First-principles data

Mg4Ag3Ga [P4/mmm] was studied in DFT-PBEsol, where its DOS near E$_F$ (about ±0.4 eV) equals 0.299 states/eV per atom.
Ru substituting for Cr in C15 NbCr2 [Fd-3m] (1 in 16) was studied in DFT-PBEsol, where its DOS near E$_F$ (about ±0.4 eV) equals 1.185 states/eV per atom.
Within WC, the Ta-Cr-Co compound Ta$_2$CrCo [P4/mmm] is found to have a DOS near E$_F$ (about ±0.4 eV) of 0.928 states/eV per atom.
Within SOGGA, Al$_6$As$_5$Se [C2/m] is found to have a DOS near E$_F$ (about ±0.4 eV) of 0.283 states/eV per atom.
SrPd2Bi2 [P-1] was studied in DFT-HSE06, where its DOS near E$_F$ (about ±0.4 eV) equals 0.385 states/eV per atom.
Within r2SCAN-L, niobium at the aluminum position in Cr3Si-type Mo$_3$Al (substitution level 1/8) is found to have a DOS near E$_F$ (about ±0.4 eV) of 0.515 states/eV per atom.
Pt$_5$SSe$_4$Te$_5$ [P3m1] was studied in optB88-vdW, where its DOS near E$_F$ (about ±0.4 eV) equals 0.372 states/eV per atom.
Copper at the cobalt position (8-fold site) in Fe-Co compound Fe$_2$Co$_3$ [I4/mmm] (substitution level 1/15) was studied in DFT-PBEsol, where its DOS near E$_F$ (about ±0.4 eV) equals 0.830 states/eV per atom, its spin polarization near E$_F$ equals -57.33 %, its net spin magnetic moment per cell equals 50.1 Bohr magnetons and its maximum spin magnetic moment on a single atom equals 2.699 Bohr magnetons.
Neutral antisite germanium on the tellurium sublattice (site 1 of 2) in Y$_8$GaGe$_3$Te$_4$ [R$\bar{3}$m] (32-site supercell) was studied in DFT-r2SCAN, where its DOS near E$_F$ (about ±0.4 eV) equals 0.417 states/eV per atom.
Within r2SCAN+SOC, a neutral rhodium-site vacancy (5-fold site) in La$_2$Rh$_3$ZnP$_4$ (lanthanum rhodium zinc phosphide) [P$\bar{4}$m2] (30-site supercell) is found to have a DOS near E$_F$ (about ±0.4 eV) of 0.341 states/eV per atom.
Within DFT-PBEsol, tantalum at the barium position in trigonal BaSi$_2$ (11.1% Ta-doped) is found to have a DOS near E$_F$ (about ±0.4 eV) of 0.440 states/eV per atom.
Ti substituting for Mo (8-fold site) in Ta4W2Mo3 [P-3m1] (1 in 12) was studied in vdW-DF3-opt1, where its DOS near E$_F$ (about ±0.4 eV) equals 0.684 states/eV per atom.
Within MS1, boron at the platinum position in 1T-PtSe$_2$ [P$\bar{3}$m1] (substitution level 1/9) is found to have a DOS near E$_F$ (about ±0.4 eV) of 0.211 states/eV per atom.
the Zr-Ag-In compound Zr$_5$AgIn$_3$ [P6$_3$/mcm] was studied in TASK, where its DOS near E$_F$ (about ±0.4 eV) equals 0.752 states/eV per atom.
A neutral silicon-site vacancy (site 1 of 3) in La$_2$RhNi$_3$Si$_4$ (lanthanum rhodium nickel silicide) [P$\bar{4}$m2] (30-site supercell) was studied in r2SCAN+rVV10, where its DOS near E$_F$ (about ±0.4 eV) equals 0.587 states/eV per atom.
Within DFT (LDA), neutral antisite barium on the calcium sublattice in Ba$_2$CaIn$_2$Sb$_4$ (barium calcium indium antimonide) [C2/m] (36-site supercell) is found to have a DOS near E$_F$ (about ±0.4 eV) of 0.243 states/eV per atom.